amorphous SiO2 (low density), one N2 molecule, most favorable site in one cell, center to nearest glass atom 3.29 Å before insertion, shortest contact after insertion 3.29 Å for N–O, no thermal motion / r2SCAN+rVV10 (remark: the glass is a bond-switching model) / Bader charge of the molecule: 0.00 e / bond length in the molecule: 1.112 Å / largest displacement of an atom of the glass: 0.02 Å / strain energy of the glass: 0.00 eV